Simulation summary

compound; symmetry; system; method; result
RuAl3 intermetallic; P6_3/mmc; -; DFT (r2SCAN); "electronic density of states near the Fermi level (within about 0.2 eV) 0.246 states/eV per atom; Voigt–Reuss–Hill shear modulus 83.53 GPa; VRH Young's modulus 211.9 GPa; C11 294.4 GPa; C12 136.2 GPa; C13 51.62 GPa"
WAu4 intermetallic; R-3m; -; DFT-PBEsol; electronic density of states near the Fermi level (within about 0.2 eV) 0.505 states/eV per atom
TiNiZn5 intermetallic; P4/mmm; (001) plane strained biaxially by +0.8%; WC; electronic density of states near the Fermi level (within about 0.2 eV) 0.451 states/eV per atom
CrPd2Ag intermetallic; P4/mmm; P = 4 GPa; OFR2; "electronic density of states near the Fermi level (within about 0.2 eV) 0.686 states/eV per atom; average Fermi velocity 3.709 10⁵ m/s; spin polarization near the Fermi level 64.91 %; largest local spin magnetic moment μ_spin 3.376 μ_B"
Co4Al3Ge; P4/mmm; at 10 GPa; DFT-PBEsol; "electronic density of states near the Fermi level (within about 0.2 eV) 0.523 states/eV per atom; spin polarization near the Fermi level 25.53 %; largest local spin magnetic moment μ_spin 0.494 μ_B"
As1 B1 In2 P2; I-4m2; -; DFT-PBEsol; "electronic density of states near the Fermi level (within about 0.2 eV) 0.076 states/eV per atom; Voigt–Reuss–Hill shear modulus 32.71 GPa; VRH Young's modulus 86.34 GPa; C11 120.9 GPa; C12 48.23 GPa; C13 61.59 GPa"
Co4Pt5Cu intermetallic; P4/mmm; -; DFT-PBEsol; "electronic density of states near the Fermi level (within about 0.2 eV) 1.018 states/eV per atom; spin polarization near the Fermi level -57.47 %; largest local spin magnetic moment μ_spin 1.872 μ_B; M_orb for the most magnetic atomic species 0.080 μ_B; Voigt–Reuss–Hill shear modulus 115.6 GPa; VRH Young's modulus 299.9 GPa"
nickel selenide NiSe2; C2/m; (001) plane strained biaxially by +3.6%; DFT-PBEsol; "electronic density of states near the Fermi level (within about 0.2 eV) 0.548 states/eV per atom; E_strain 21.77 meV per atom; average in-plane stress (σxx + σyy)/2 (tensile > 0) 5.412 GPa"
Ge1 Ni2 Si3 V2; P4mm; -; AM05; electronic density of states near the Fermi level (within about 0.2 eV) 0.685 states/eV per atom
HfPdCu; I4mm; -0.5% biaxial strain in the (110) plane; DFT (r2SCAN); "electronic density of states near the Fermi level (within about 0.2 eV) 0.358 states/eV per atom; average Fermi velocity 5.367 10⁵ m/s; E_strain 0.916 meV per atom; average in-plane stress (σxx + σyy)/2 (tensile > 0) -1.859 GPa"
monoclinic Pt3Si; -; -; optB88-vdW; electronic density of states near the Fermi level (within about 0.2 eV) 0.213 states/eV per atom
W2CoAl3; R-3m; -1.5% biaxial strain in the (0001) plane; LAK; electronic density of states near the Fermi level (within about 0.2 eV) 0.267 states/eV per atom
B2 CoGa; Pm-3m; -; DFT-PBEsol; "electronic density of states near the Fermi level (within about 0.2 eV) 0.705 states/eV per atom; average Fermi velocity 2.647 10⁵ m/s"
Ba2CuPd3Zn4; C222; -; r2SCAN+SOC; electronic density of states near the Fermi level (within about 0.2 eV) 0.443 states/eV per atom
TiNi4In3 intermetallic; I4/mmm; -; SCAN; electronic density of states near the Fermi level (within about 0.2 eV) 0.404 states/eV per atom
Hf3Au5 intermetallic; P4/mmm; -; WC; electronic density of states near the Fermi level (within about 0.2 eV) 0.535 states/eV per atom